DFT results

When an O atom (in CO; bonded to C) of reacted CO2 (split into O (on Al and Ni) and CO (on Ni)) on clean NiAl(110) slab (θ = 1.08 nm⁻²) is calculated with PBEsol ΔSCF on r2SCAN+rVV10 geometries (remark: not checked against measurements; other products may be lower), the O 1s binding energy shift relative to O bonded to C in gas-phase CO2 (work function of the adsorbate-free surface added) is -4.13 eV.
We ran LAK ΔSCF on r2SCAN geometries on an O atom (of a hydroxyl; neighbours Zn at 1.94 Å (which has 4 O), In at 2.11 Å (5 O); H at 0.990 Å; 0.99 Å from the defect) at interstitial H (charge +1; as a hydroxyl; nearest metals Zn at 2.5 Å, In at 2.6 Å, Ga at 2.9 Å, Zn at 2.9 Å and Zn at 3.1 Å) in amorphous InGaZnO4 cooled from the melt at 3 K/ps (remark: a learned potential made the glass; includes a lasting rearrangement of the glass; without the cell's charged background, about 0.2 eV higher per unit of positive charge) and found that its O 1s core-level shift (CLS) from the mean O binding energy in the pristine film is 1.11 eV.
When an O atom (bonded to 3 Hf at 2.03 to 2.19 Å; 4.9 Å from the defect's centre; 4.1 Å into the amorphous HfO2 from the interface) at an O vacancy (charge 0; 0.3 Å into the amorphous Al2O3 from the interface) in a stack of amorphous HfO2 on amorphous Al2O3 is calculated with PBEsol ΔSCF on HSE06 geometries (remark: atoms' shifts narrowly missed their lab check; one small model of the interface), the O 1s chemical shift relative to the same atom in the absence of the defect is 0.01 eV, the O 1s core-level shift in the initial-state approximation, with respect to the same atom in the absence of the defect is 0.04 eV and the O 1s ΔBE, final-state part (with defect minus without, same atom) is -0.03 eV.
We ran HSE06 ΔSCF on r2SCAN geometries on an O monovacancy adjacent to In on the Ga site in monoclinic gallium(III) oxide (charge 0, on the O site with 3 Ga at 1.84 to 1.94 Å and the Ga site with 4 O at 1.84 to 1.87 Å, atom: O with 2 Ga at 1.90 to 1.91 Å and 1 In at 2.08 Å, 2.1 Å from the defect) (remark: such values missed their lab check) and found that its ΔE_B(O 1s) relative to the same site in the perfect lattice is -0.72 eV and its O 1s XPS chemical shift vs. the mean of all oxygen sites in the defect-free crystal is -0.95 eV.
We ran PBEsol ΔSCF on r2SCAN+rVV10 geometries on an O atom (bonded to H and C) of intact adsorbed acetic acid on pristine (0001) facet of β-phase Si3N4 (θ = 0.67 nm⁻²) (remark: not checked against measurements; the surface is metastable, as it has a lower form; at best metastable, as a reacted form is lower) and found that its binding-energy shift ΔE_b of the O 1s photoemission peak, taking O attached to both H and C in gas-phase AcOH as zero is -2.12 eV.
We ran r2SCAN ΔSCF on an O atom (of a hydroxyl; neighbours Zn at 1.99 Å (which has 4 O), Zn at 2.03 Å (4 O), Zn at 2.09 Å (4 O); H at 0.967 Å; 0.97 Å from the defect) at interstitial H (charge +1; as a hydroxyl; nearest metals Zn at 2.5 Å, Zn at 2.5 Å, Zn at 2.5 Å, Ga at 3.2 Å and Ga at 3.2 Å) in amorphous indium gallium zinc oxide with an atomic ratio of In:Ga:Zn = 1:2:1 (remark: a learned potential made the glass; without the cell's charged background, about 0.2 eV higher per unit of positive charge) and found that its O 1s core-level shift (CLS) from the mean O binding energy in the pristine film is 1.71 eV.
We ran r2SCAN ΔSCF on HSE06 geometries on an O atom (bonded to 2 Si at 1.65 to 1.66 Å with an angle of 149°; 4.1 Å from the defect's centre; 0.2 Å into the Si0.75Ge0.25 from the interface) at interstitial H (charge -1; 0.5 Å into the Si0.75Ge0.25 from the interface) in a stack of SiO2/Si0.75Ge0.25(001) strained to Si (remark: atoms' shifts narrowly missed their lab check; one small model of the interface; the alloy is an ordered stand-in) and found that its O 1s chemical shift relative to the same atom in the absence of the defect is -0.34 eV.
We ran HSE06 ΔSCF on r2SCAN geometries on an O atom (neighbours Ga at 1.84 Å (which has 4 O), Ga at 1.88 Å (4 O), In at 2.14 Å (6 O)) in amorphous indium gallium zinc oxide with an atomic ratio of In:Ga:Zn = 2:2:1 (quenched sample no. 8, free of defects) (remark: not checked against measurements; a learned potential made the glass) and found that its O 1s core-level shift (CLS) from the mean O binding energy in the pristine film is 0.90 eV.
When an O atom (bonded to 2 Ge at 1.74 Å with an angle of 125°; 5.1 Å into the amorphous GeO2 from the interface) in a stack of GeO2 film on the Ge(110) substrate is calculated with r2SCAN ΔSCF on HSE06 geometries (remark: atoms' shifts narrowly missed their lab check; one small model of the interface), the O 1s core-level shift with respect to the mean binding energy in the a-GeO2 interior is 0.10 eV.
We ran LAK ΔSCF on r2SCAN geometries on an O atom (neighbours Ga at 1.87 Å (which has 4 O), Ga at 1.90 Å (4 O), In at 2.23 Å (5 O), In at 2.62 Å (5 O); 2.4 Å from the defect) at an O vacancy holding one H (charge +1; as H on metal; the missing O was bonded to 3 In; nearest metals In at 2.0 Å, In at 2.2 Å, In at 2.2 Å, Ga at 3.0 Å and Zn at 3.1 Å) in amorphous indium gallium zinc oxide with an atomic ratio of In:Ga:Zn = 4:2:3 (remark: not checked against measurements; a learned potential made the glass; without the cell's charged background, about 0.2 eV higher per unit of positive charge) and found that its O 1s core-level shift (CLS) from the mean O binding energy in the pristine film is 0.56 eV.
When Al on Si's site next to F on O's site in alpha-quartz SiO2 [P3221] (charge 0, atom: O with 1 Si at 1.59 Å and 1 Al at 1.70 Å, 1.7 Å from the defect) is calculated with r2SCAN ΔSCF (remark: such values missed their lab check), the ΔBE(O 1s) vs. defect-free bulk is -1.02 eV, the initial-state contribution to the O 1s core-level shift relative to the perfect crystal is -0.94 eV and the final-state term of the O 1s CLS (referenced to the defect-free bulk) is -0.08 eV.
When a hydroxyl's O at interstitial H (charge +1) in amorphous indium gallium zinc oxide with an atomic ratio of In:Ga:Zn = 1:3:2 is calculated with r2SCAN ΔSCF (remark: a learned potential made the glass; without the cell's charged background, about 0.2 eV higher per unit of positive charge), the mean shift in O 1s core-electron binding energy (ΔCEBE) across 21 sites, measured from the oxygen average in the defect-free film is 1.50 eV, the XPS binding-energy shift of O 1s from the oxygen average in the defect-free film (lowest value among 21 sites) is 0.85 eV, the XPS binding-energy shift of O 1s from the oxygen average in the defect-free film (highest value among 21 sites) is 2.30 eV, the ΔBE(O 1s) vs. the defect-free film's O mean, avg. of the 4 sites bonded to 1 In + 1 Ga is 1.40 eV, the average O 1s binding energy shift of the 3 O atoms coordinated by 1 In, 1 Ga and 1 Zn, with respect to the O average in the defect-free film is 1.77 eV and the ΔBE(O 1s) vs. the defect-free film's O mean, avg. of the 3 sites bonded to 1 In + 2 Zn is 1.27 eV.